Calculated properties

Task: estimate the r2SCAN result for the (100) surface of TaNiPd4Au4 [C2/m] (no spin).
Answer: surface formation energy 1.09 J/m²

Task: estimate the r2SCAN+rVV10 result for the (110) surface plane of Os₃Ge₃As₄ [Im-3m, #229].
Answer: surface formation energy 1.22 J/m²